Calculated properties

With transition-state theory on optB88-vdW//r2SCAN+rVV10 (no better than guessing on published processes), we obtain for the initial uptake of SiH4 with no inhibitor on Si(110), with one H on each top Si atom versus amorphous SiO2 with 4.1 OH per nm² (10 Pa precursor partial pressure) (remark: r2SCAN+rVV10 missed its lab check on sticking probabilities; first steps on ideal surfaces, not a film's selectivity; one patch of a glass that a learned potential made; the slab has a lower form; this approach missed its lab check on selectivity; uptake on H-terminated Si(110) may be too low) a log10 of the uptake rate on H-terminated Si(110) over that on SiO2 (400 °C) of -8.7, a log10 of the uptake rate on H-terminated Si(110) over that on SiO2 (500 °C) of -7.3 and a log10 of the uptake rate on H-terminated Si(110) over that on SiO2 (600 °C) of -6.3.